| compound | space group | system | functional | remark | result |
|---|---|---|---|---|---|
| VPt<sub>3</sub> | Pmmn | - | r²SCAN | - | bulk modulus 272 GPa |
| Hf3CoNi2Si3 | P3m1 | - | MS1 | doubtful: it includes the strain energy of another functional's geometry | formation energy from the elements -0.40 eV per atom |
| Cd<sub>5</sub>Cu | Cmmm | at a pressure of 2 GPa | r²SCAN | - | lattice parameter along the a axis 4.252 Å; unit cell dimension b 12.58 Å; c lattice constant 4.275 Å; D<sub>calc</sub> 9.086 g/cm³; average nearest-neighbour interatomic distance 2.927 Å; minimum first-shell distance around Cu 2.928 Å |
| CaAgSb | Pnma | (001) plane strained biaxially by +1% | HSE06 | - | maximum first-shell Sb–neighbour separation r<sub>max</sub> 3.321 Å; out-of-plane strain ε<sub>⊥</sub> for the (001) orientation -0.830 % |
| Rb2Hg3Pb2S8 | P-1 | - | PET-MAD-S 1.6 (machine-learned potential) | without LO-TO splitting | maximum zone-center phonon frequency (no LO-TO splitting) 342 cm^-1 |
| Ag<sub>2</sub>SnSbSe<sub>4</sub> | P2/m | - | PBEsol | - | near-Fermi-level density of states (DOS, window half-width ≈ 0.2 eV) 0.220 states/eV per atom |
| CoNi<sub>4</sub>Fe<sub>3</sub> | Cmm2 | - | PBEsol | - | mean atomic volume 10.7 Å³/atom |
| NiAl4 | I4/m | - | PET-OMat-S (machine-learned potential) | - | formation energy from the elements -0.17 eV per atom |